Simulation summary

r2SCAN meta-GGA predicts that CoNi4Si10 (C2/m) (-3% uniaxial deformation along [001]) has a cell volume per atom of 12.6 Å³/atom.
SevenNet-0 (machine-learned potential) predicts that HfPdNiAl (P-6m2) has a G_VRH of 39.82 GPa, a Hill Young's modulus E_H of 110.2 GPa, a structural energy difference relative to the P-3m1 form of 12.59 meV atom⁻¹, a Poisson's ratio (Voigt–Reuss–Hill average) of 0.384, a longitudinal wave velocity of the polycrystalline aggregate of 4.678 km/s and a v_t (polycrystal) of 2.028 km/s.